Calculated properties

Ni6CuAgGa4 (I4/mmm) (+3% biaxial strain in the (100) plane) was studied in r²SCAN+rVV10, where its density of states within about 0.4 eV of the Fermi level equals 0.493 states/eV per atom. Within vdW-DF-cx, MnFeSn (Pnma) (-3.6% biaxial strain in the (001) plane) is found to have a density of states within about 0.4 eV of the Fermi level of 0.831 states/eV per atom, a spin polarisation near the Fermi level of -32.65 % and a largest spin moment on one atom of 2.502 μB.